In experiments on bulk LaTiO3 (phase not stated), the band gap is 0.2 eV (Mott insulating phase, approximate). HSE06 predicts that the (001) surface of lanthanum titanium trioxide (LaTiO3) (space group C2/m) (17.5 Å film) (remark: doubtful: the gap is so narrow that the bands may be crossed or inverted) has a theoretical electronic band gap of 0.12 eV.
r2SCAN+D3(BJ) gives MnCoS2 (space group P-4m2) a theoretical electronic band gap of 0.00 eV.
HSE06 gives the (010) surface of CaYIr2Ga (space group Imm2) (8.6 Å film) a theoretical electronic band gap of 0.00 eV.
r2SCAN predicts that AgAu3Hg4Se3S (space group P1) (remark: doubtful: it relaxed to a cell whose proportions differ from the given one's by over 8%) has a theoretical electronic band gap of 0.79 eV.
PBEsol gives the (001) surface of Nb6Mo5Pt (space group Immm) (6.8 Å film) a theoretical electronic band gap of 0.00 eV.
PBEsol predicts that the (100) surface of SrPtCuAs2 (space group P4/nmm) (6.5 Å film) has a theoretical electronic band gap of 0.00 eV.
HSE06 gives the (11-20) surface of GdCuO2 (space group R-3m) (7.2 Å film) a theoretical electronic band gap of 3.28 eV.
Measurements on bulk K2CdSnS4 (monoclinic) find a band gap of 2.2 eV. HSE12s predicts that the (100) surface of K2CdSnS4 (space group I-42m) (15.4 Å film) has a theoretical electronic band gap of 3.41 eV.
HSE06 predicts that Cu4In2SnSb (space group Pm) has a theoretical electronic band gap of 0.00 eV.
PBE0 predicts that Zn3BeS2Te2 (space group Pm) has a theoretical electronic band gap of 2.26 eV.
EV93 gives the (010) surface of AuGaS2 (space group Cc) (4.2 Å film) a theoretical electronic band gap of 1.97 eV.
r2SCAN gives the (111) surface of cesium hexachlorocerate(IV) (Cs2CeCl6) (space group Fm-3m) (18.3 Å film) a theoretical electronic band gap of 1.99 eV.
HSE06 predicts that Sc2HfB6 (space group P6/mmm) has a theoretical electronic band gap of 0.00 eV.
HISS predicts that a (11-20)-cut slab of SrAgCu (about 11 Å thick, with Cd for the outermost Ag) has a theoretical electronic band gap of 0.00 eV.
HSE06 gives Cs4CuAgAs2 (space group C2/m) a theoretical electronic band gap of 1.69 eV.
r2SCAN+SOC gives the (11-20) surface of Sc4GaGeC2 (space group P-6m2) (8.2 Å film) a theoretical electronic band gap of 0.00 eV.